First-principles data

The (100) surface of orthorhombic Cd₂OSe (Pnma) (12.0 Å film) was studied in r2SCAN meta-GGA, where its VBM depth below vacuum equals 5.1 eV. Within HSE06 hybrid DFT, the (112̄0) surface of trigonal Cs₂SiH₆ (P3̄m1) (11.5 Å film) is found to have a VBM depth below vacuum of 4.3 eV. The (010) surface of orthorhombic ordered PbS₀.₄Se₀.₂Te₀.₄ (Imm2) (9.3 Å film) was studied in revTPSS, where its VBM depth below vacuum equals 4.6 eV. The (100) surface of Sr5S4Se (C2/m) (18.4 Å film) was studied in DFT (PBEsol), where its VBM depth below vacuum equals 3.5 eV. Within DFT-LDA, a two-dimensional structure of monoclinic TeSe₂ (C2) (2 layers) is found to have a VBM depth below vacuum of 5.5 eV. A two-dimensional structure of monoclinic Sb₆Se₄Te₅ (C2/m) (2 layers) was studied in DFT-LDA, where its VBM depth below vacuum equals 4.9 eV. The (100) surface of orthorhombic Mg₂CdS₂Se (Cmc2₁) (12.3 Å film) was studied in optB86b-vdW, where its VBM depth below vacuum equals 6.2 eV. A two-dimensional structure of monoclinic ordered GaTe₀.₅Se₀.₅ (C2/m) (2 layers) was studied in HSE06+D3(BJ), where its VBM depth below vacuum equals 5.6 eV.